Computed values

Q: What does DFT (PBEsol) give for RbPbIrH$_6$ in #156 (on the lattice of CsPbIrH6)?
A: The low-frequency dielectric constant is 18.9.

Task: estimate the rMS-RPBEl result for La$_2$AuZnAg$_2$ in #8.
Answer: average DOS within approximately ±0.4 eV of the Fermi level 0.711 states/eV per atom

Q: What does DFT-LDA give for Pt$_4$Mg$_3$In$_5$ in #215?
A: The formation energy from the elements is -0.58 eV/atom.

Task: estimate the DFT (PBEsol) result for Fe9Ge in C2/m (at 20 GPa).
Answer: softest optical mode frequency at q = 0 (negative if unstable) 157.9 1/cm